## hcp Co (space group P63/mmc), vanadium (V, which isn't a vacancy) on Co's site
RPBE results
solute local moment: -1.4 μ_B
defect-induced change in total magnetic moment: -5.1 μ_B